{"formula": "Rb3La2YSe6", "sg": "C2/m", "xc": "r2SCAN+rVV10", "shortest Y–Se distance [Å]": 2.91, "shortest La–Se distance [Å]": 3.02, "shortest Rb–Se distance [Å]": 3.41}
{"formula": "Pb3Te2I2", "sg": "C2/m, no. 12", "xc": "r2SCAN+rVV10", "atomic volume [Å³ per atom]": 38.7}
{"formula": "rhombohedral perovskite BiAlO3", "xc": "r2SCAN", "2p-projected electron count per O site in the occupied bands": 5.1, "occupied O 2p band centre relative to the VBM [eV]": -2.59}
{"formula": "YZn3Ga2", "sg": "Immm, no. 71", "xc": "r2SCAN", "unscreened intraband plasma energy [eV]": 3.84, "minimum unscreened plasma energy over polarizations [eV]": 3.39, "lowest volume plasmon energy Ep [eV]": 13.85, "plasmonic figure of merit −ε′/ε″ at 633 nm": 0.05, "total solar absorptance of an opaque surface [%]": 37, "daylight transmission at 10 nm thickness [%]": 12}
{"formula": "BeSiP2", "sg": "I-42d", "xc": "r2SCAN", "3p-projected electron count per Si site in the occupied bands": 2.4, "3p-projected electron count per P site in the occupied bands": 3.7, "occupied P 3p band centre relative to the VBM [eV]": -3.24}
{"formula": "C16H10O6", "sg": "P2_1/c, no. 14", "xc": "r2SCAN+rVV10", "ΔE(VB1–VB2) [eV]": 0.00}
{"formula": "PoCl3F", "sg": "C2/m, no. 12", "xc": "r2SCAN+rVV10", "electron effective mass m* (in-plane) [m_0]": 0.87, "me* (DOS) [m_0]": 1.9, "effective conduction band density of states (300 K) [per cm³]": 6.3e+19, "ΔE to next CB [eV]": 0.85, "effective hole mass [m_0]": 4.2, "hole effective mass parallel to the layers [m_0]": 2.8}
{"formula": "InTe3", "sg": "Cmcm, no. 63", "xc": "r2SCAN+rVV10", "unscreened intraband plasma energy [eV]": 5.84, "minimum unscreened plasma energy over polarizations [eV]": 1.82, "lowest volume plasmon energy Ep [eV]": 6.62, "plasmonic figure of merit −ε′/ε″ at 633 nm": 0.40, "total solar absorptance of an opaque surface [%]": 32, "daylight transmission at 10 nm thickness [%]": 24}
{"formula": "C15H13FN2S", "sg": "P-1, no. 2", "xc": "r2SCAN+rVV10", "average Bader charge of C [e]": 0.15, "average Bader charge of H [e]": 0.07, "average Bader charge of N [e]": -1.30, "average Bader charge of S [e]": 0.14, "average Bader charge of F [e]": -0.70}
{"formula": "Mg12InGa3", "sg": "P4/mmm", "xc": "r2SCAN", "imaginary dielectric function ε2 (interband only) at 3 eV": 7.6, "imaginary dielectric function ε2 (interband only) at 5 eV": 1.2}
{"formula": "NaCuS2", "sg": "Pnnm", "xc": "r2SCAN", "formation energy relative to the convex hull [meV atom⁻¹]": 33, "E_coh [eV/atom]": 3.35, "crystal density [g/cc]": 3.18}
{"formula": "BaCaIr2Si2", "sg": "P4mm", "xc": "r2SCAN+rVV10", "optical dielectric constant (real part, 633 nm)": 0.93, "imaginary part of the dielectric constant at a wavelength of 633 nm": 13}